Simulation summary

DFT (r2SCAN) run on Ba3Ti2SnO9 (space group Cmmm), -1% biaxial strain in the (001) plane finished: electron effective mass = 1.97 m0
RPBE+D3 run on Si3P4 (space group P31c) finished: hole conductivity effective mass (directional harmonic mean) = 1.641 m0
revPBE run on wurtzite Si0.5Ge0.5 finished: theoretical minimum direct band gap = 0.380 eV
hybrid DFT (HSE06) run on ordered Cd0.5Zn0.5Te (space group P3m1) finished: theoretical minimum direct band gap = 1.685 eV